Al₂Cu (No. 140), interstitial F diffusion | DFT (r2SCAN) (remark: not checked against measurements) | [001] migration barrier ΔE_mig without zero-point vibrational energy (ZPVE): 0.28 eV | Em along [001] (with ZPE): 0.25 eV
Ru (No. 194), interstitial O diffusion | DFT (r2SCAN) (remark: this method missed its lab check on diffusivities; reaching this path from the most stable site may cost more) | [001] migration barrier ΔE_mig without zero-point vibrational energy (ZPVE): 1.15 eV | Em along [001] (with ZPE): 1.12 eV
Pd2Si (P-62m), O migration by the interstitial mechanism | r²SCAN+rVV10 on rescaled r²SCAN geometries (remark: not checked against measurements; reaching this path from the most stable site may cost more) | [001] migration barrier ΔE_mig without zero-point vibrational energy (ZPVE): 1.04 eV | diffusion barrier along [001] with r2SCAN zero-point correction: 1.04 eV
NTi₂ (No. 136), interstitial F diffusion | PBEsol on rescaled r²SCAN geometries (remark: not checked against measurements) | [001] migration barrier ΔE_mig without zero-point vibrational energy (ZPVE): 0.14 eV | diffusion barrier along [001] with r2SCAN zero-point correction: 0.14 eV
TaN (P-62m), H migration by the interstitial mechanism | RPBE on rescaled r²SCAN geometries (remark: not checked against measurements) | [001] migration barrier ΔE_mig without zero-point vibrational energy (ZPVE): 2.21 eV | diffusion barrier along [001] with r2SCAN zero-point correction: 2.18 eV